1. Al3Ga2Sb2As3 (Cm), +1% biaxial strain in the (001) plane: DFT (PBEsol) minimum optical phonon frequency ω_min at the Γ point (imaginary modes negative) 51.35 cm⁻¹
2. Ag2CdSe4 (I41/a), at 4 GPa: DFT (PBEsol) (remark: doubtful: the cell's symmetry or starting geometry may have kept it from a lower structure; without LO-TO splitting) maximum zone-center phonon frequency (no LO-TO splitting) 252 cm⁻¹
3. TiZrSi₂ (C2/m, no. 12): HSE06 hybrid DFT density of electronic states g(E) within roughly 0.2 eV on either side of the Fermi level 0.370 states/eV per atom, mean carrier speed at the Fermi energy 5.346 10⁵ m/s
4. Cd₃HgZn₂Te₆ (Cm, no. 8): HSEsol computed electronic band gap 1.32 eV
5. Mn3Si4 (I4/mmm): r2SCAN meta-GGA cell volume per atom 10.8 Å³ per atom
6. Na2YScS4 (P-3m1): MS-PBEl cell volume per atom 22.1 Å³ per atom
7. CaPbS₂ (C2/m, no. 12): DFT (PBEsol) harmonic mean of the directional hole effective masses 0.534 mₑ, VRH shear modulus G 34.72 GPa, VRH Young's modulus 87.40 GPa, Poisson's ratio (Hill) 0.258, longitudinal wave velocity of the polycrystalline aggregate 4.467 km/s
8. CaCo₂SiSb (I4mm, no. 107): rMS-RPBEl density of electronic states g(E) within roughly 0.2 eV on either side of the Fermi level 0.506 states/eV per atom